Simulation summary

monoclinic Na4AuIBrCl (#10) (-0.8% [001] uniaxial strain) was studied in DFT (PBEsol), where its calculated energy gap equals 2.36 eV.